Simulation summary

When a neutral Se-on-S antisite in Pb4SSeTe2 [P2/m] (32-atom cell) is calculated with r²SCAN, the average outward displacement of the defect's nearest neighbors is 0.053 Å and the maximum host-atom displacement Δr_max is 0.057 Å. When Mg4CuGa [C2/c] is calculated with GGA-PBEsol, the D(E) averaged from about 0.4 eV below to about 0.4 eV above EF is 0.373 states/eV per atom.